optPBE-vdW run on FeB-type MnB (Pnma), +1.5% uniaxial strain along [010] finished: density of electronic states g(E) within roughly 0.2 eV on either side of the Fermi level = 0.603 states/eV per atom, electron spin polarization in an energy window around EF = 29.44 %, largest local magnetic moment (spin contribution) = 1.814 Bohr magnetons
DFT-HSE06 run on NiAs-type AlP (P63/mmc), -2.25% biaxial strain in the (11-20) plane finished: density of electronic states g(E) within roughly 0.2 eV on either side of the Fermi level = 0.070 states/eV per atom, strain energy per atom = 11.93 meV/atom, average of the two in-plane principal stresses (tension taken as positive) = -5.510 GPa
BEEF-vdW run on La2Ir5PtCd (Cm), at 5 GPa finished: density of electronic states g(E) within roughly 0.2 eV on either side of the Fermi level = 0.915 states/eV per atom
DFT-PBEsol run on CuAuNiSn2 (P3m1) finished: density of electronic states g(E) within roughly 0.2 eV on either side of the Fermi level = 0.332 states/eV per atom
DFT-PBEsol run on YCo2NiGa4 (R-3m) finished: density of electronic states g(E) within roughly 0.2 eV on either side of the Fermi level = 0.573 states/eV per atom, arithmetic mean of the Voigt and Reuss shear moduli = 54.40 GPa, E_VRH = 142.3 GPa, elastic stiffness c11 = 245.7 GPa, elastic stiffness c12 = 101.7 GPa, elastic stiffness c13 = 70.08 GPa
r2SCAN+SOC run on Mg3La3NiPd2 (P-62m) finished: density of electronic states g(E) within roughly 0.2 eV on either side of the Fermi level = 0.740 states/eV per atom
DFT-PBEsol run on GeIn2Te4 (I-4m2) finished: density of electronic states g(E) within roughly 0.2 eV on either side of the Fermi level = 0.548 states/eV per atom
DFT (LDA) run on ZnInN (P4/nmm) finished: density of electronic states g(E) within roughly 0.2 eV on either side of the Fermi level = 0.335 states/eV per atom
DFT-PBEsol run on MnRh2In (P4/mmm), -1% biaxial strain in the (001) plane finished: density of electronic states g(E) within roughly 0.2 eV on either side of the Fermi level = 0.591 states/eV per atom, mean Fermi velocity ⟨vF⟩ = 2.588 10⁵ m/s, electron spin polarization in an energy window around EF = 71.76 %, largest local magnetic moment (spin contribution) = 3.526 Bohr magnetons, strain energy per atom = 2.167 meV/atom, average of the two in-plane principal stresses (tension taken as positive) = -2.388 GPa
EV93 run on MgCdCo2O4 (Cmmm) finished: density of electronic states g(E) within roughly 0.2 eV on either side of the Fermi level = 0.815 states/eV per atom, electron spin polarization in an energy window around EF = -72.90 %, largest local magnetic moment (spin contribution) = 2.592 Bohr magnetons
SCAN run on ZrTe2 (P63mc) finished: density of electronic states g(E) within roughly 0.2 eV on either side of the Fermi level = 0.250 states/eV per atom
DFT-PBEsol run on Pb2SnZn2Te5 (R3m) finished: density of electronic states g(E) within roughly 0.2 eV on either side of the Fermi level = 0.162 states/eV per atom
SOGGA11 run on YFeC2 (Amm2) finished: density of electronic states g(E) within roughly 0.2 eV on either side of the Fermi level = 0.627 states/eV per atom, mean Fermi velocity ⟨vF⟩ = 1.973 10⁵ m/s, electron spin polarization in an energy window around EF = -19.09 %, largest local magnetic moment (spin contribution) = 0.680 Bohr magnetons
r2SCAN+SOC run on Ni3In2 (P-3m1) finished: density of electronic states g(E) within roughly 0.2 eV on either side of the Fermi level = 0.788 states/eV per atom
DFT (LDA) run on Sn2TiSe5S (Cm) finished: density of electronic states g(E) within roughly 0.2 eV on either side of the Fermi level = 0.265 states/eV per atom
AM05 run on BaY2Hg4 (Immm) finished: density of electronic states g(E) within roughly 0.2 eV on either side of the Fermi level = 0.777 states/eV per atom